Calculated properties

With r2SCAN meta-GGA, we obtain for a Zn atom (bonded to 4 O; 3.92 Å from the defect) at interstitial H (charge +1; as a hydroxyl; nearest metals In at 2.5 Å, In at 2.6 Å, Ga at 2.6 Å, Zn at 2.7 Å and In at 2.7 Å) in amorphous In-Ga-Zn oxide (In:Ga:Zn = 2:1:3) (remark: such values missed their lab check; a learned potential made the glass) a quadrupole coupling C_Q of ⁶⁷Zn of 16.4 MHz and a field-gradient asymmetry η of 0.37.
Calculations on gaseous GaCl3(SMe2) (name: trichloro(dimethyl sulfide)gallium) with G0W0@ωB97X-D3(BJ)//ωB97X-D3(BJ) (remark: not checked against measurements) yield a binding energy of occupied level 14 (counted from the highest, with levels of like energy grouped) of 24.1 eV, a binding energy of occupied level 15 (counted from the highest, with levels of like energy grouped) of 24.2 eV, a binding energy of occupied level 16 (counted from the highest, with levels of like energy grouped) of 24.7 eV, a binding energy of occupied level 17 (counted from the highest, with levels of like energy grouped) of 26.9 eV, a binding energy of occupied level 18 (counted from the highest, with levels of like energy grouped) of 27.1 eV and a binding energy of occupied level 19 (counted from the highest, with levels of like energy grouped) of 27.1 eV.
Calculations on Zr(NEtMe)4 adsorbed on Si0.5Ge0.5(100), with OH on each dimer's Si and H on its Ge, on alternate sides of the row (coverage 0.41 per nm², intact) with r²SCAN+rVV10 (remark: one random arrangement of the alloy; at best metastable, as a reacted form is lower in r2SCAN+rVV10) yield a shortest hydrogen bond (O-H···N, from the surface's H to the acceptor) of 1.84 Å, a largest change in Zr-N bond length on adsorption of 0.049 Å and a largest change in C-N bond length on adsorption of 0.021 Å.
With HSE06 on r²SCAN geometries, we obtain for an O atom (bonded to 1 Ga and 3 Zn at 1.88 to 2.12 Å) in amorphous Ga-Zn mixed oxide with a molar Ga-to-Zn ratio of 1:5 (defect-free, quenched sample 3) (remark: such values missed their lab check; a learned potential made the glass; the sign means little, as η is near 1) a quadrupole coupling C_Q of ¹⁷O of 2.69 MHz.
With RPBE//rev-vdW-DF2, we obtain for the reaction AlH3(N(CH3)3)* → AlH3* + N(CH3)3* on Al/Rh-terminated RhAl(110) precovered with 15.8 Rh per nm² (1.01 nm² cell) (remark: only an estimate, as no saddle converged; the clean surface's value is doubtful) an energy of the transition state less that on the clean surface, both relative to the gas of 0.86 eV.
With ωB97M-V//ωB97X-D3(BJ), we obtain for the gas-phase insertion GeCl4 + SiHCl → GeCl3SiHCl2 a Eckart tunneling factor at the highest transition state (100 °C) of 1, a Eckart tunneling factor at the highest transition state (200 °C) of 1, a Eckart tunneling factor at the highest transition state (300 °C) of 1 and a Eckart tunneling factor at the highest transition state (400 °C) of 1.
Calculations on TiO2 (P42/mnm) (rutile-type structure, in tension along [110], other stresses relaxed) with r2SCAN meta-GGA (remark: past the first instability in r2SCAN) yield a volume change (at 13.8% tensile strain) of 12.3 %, a volume change (at 15% tensile strain) of 13.6 %, a volume change (at 17.5% tensile strain) of 16.1 % and a volume change (at 20% tensile strain) of 18.7 %.
With r²SCAN+rVV10, we obtain for the band of the Si-O stretch of OH bonded to Hf and Si (one mode per cell) at the reacting site after the step O-HfBr3* + H2O → O-HfBr2(OH)* + HBr (earlier: HfBr4 binds at O-H and loses Br as HBr) on α-cristobalite SiO2(101) with 4.9 single silanols per nm² (1.6 nm² cell) (remark: the product may have lower forms) a mean length of the stretching bonds of 1.654 Å and a Cartesian force constant between the bond's two atoms (along the bond) of 21.8 eV/Å².
With RPBE//rev-vdW-DF2, we obtain for SiH$_{2}$Cl$_{2}$ on Si-terminated tetragonal WSi$_{2}$(112) in the presence of preadsorbed tungsten (18.5 × 10¹⁴ atoms/cm²) (1.24 nm² cell) (remark: the same calculation in rev-vdW-DF2 missed its lab check on clean surfaces; the surface itself rearranges; an adsorbed state may be short-lived; it may split as it lands; the layer is metastable; it binds differently on the clean surface) a change in adsorption energy from the clean surface (positive if weaker) of -2.99 eV.
Calculations on Al(CH3)2Cl adsorbed on Al-terminated Al3Ti(110) precovered with 17.9 Ti per nm² (1.4 nm² cell) with r²SCAN+rVV10//rev-vdW-DF2 (remark: the same calculation in rev-vdW-DF2 missed its lab check on clean surfaces; the program warned about an electronic state; an adsorbate has partly split; an adsorbed state may be short-lived; it may split as it lands) yield an adsorption energy (negative if bound) of -4.17 eV.
Calculations on an O atom (bonded to 1 Ga and 3 Zn; 3.26 Å from the defect) at an O vacancy (charge 0; the missing O was bonded to 2 Ga and 2 Zn; nearest metals Ga at 1.3 Å, Zn at 1.8 Å, Zn at 2.0 Å, Ga at 2.4 Å and Ga at 3.2 Å) in amorphous In-Ga-Zn oxide (In:Ga:Zn = 1:2:1) with r2SCAN meta-GGA (remark: not checked against measurements; a learned potential made the glass; includes a lasting rearrangement of the glass; with the core hole its sign may differ) yield an initial-state O 1s binding-energy shift (relative to its element's mean in the defect-free film) of 0.37 eV and an initial-state O 1s binding-energy shift (relative to the same atom without the defect) of -0.08 eV.
Calculations on scission of the silicon–oxygen bond of Si(OH)$_{3}$-OB(OH)$_{2}$, a cluster model of borosilicate glass, by OH⁻ accompanied by N(CH$_{3}$)$_{4}$⁺ in water (3 further explicit waters, etchant at 1 mol/L, its parts already together, associative path) with ωB97M-V/SMD//B3LYP-D4 (remark: this method missed its lab check) yield a Gibbs energy of the reactant complex relative to the separated reactants (25 °C) of -30.3 kJ/mol, a Gibbs energy of the first transition state relative to the separated reactants (Si-O forms and 2 H transfers, 25 °C) of 25.3 kJ/mol, a Gibbs energy of the intermediate relative to the separated reactants (adduct, 25 °C) of -11.0 kJ/mol, a Gibbs energy of the second transition state relative to the separated reactants (Si-O breaks, 25 °C) of 6.5 kJ/mol and a Gibbs energy of the product complex relative to the separated reactants (25 °C) of -34.3 kJ/mol.